Calculated properties

At the r²SCAN+rVV10 level, TaCl5 adsorbed on amorphous InGaZnO4 with 6.9 OH per nm² (coverage 0.86 per nm², reacted: split into TaCl4 (on In and O) and Cl (on Ga), 1 Ta-Cl bond opened) (remark: not checked against measurements; one small patch, and a learned potential made the glass; the surface is metastable, as it has a lower form; other products may be lower) shows an adsorption energy of the reacted state relative to the gas-phase molecule (negative if exothermic) of -3.42 eV.